Computed values

Formula & Space group & Method & Cell volume per atom [Å3/atom] \\
\hline
Al$_2$MgN$_4$Zr & R3m, #160 & DFT (r2SCAN) & 11.0 \\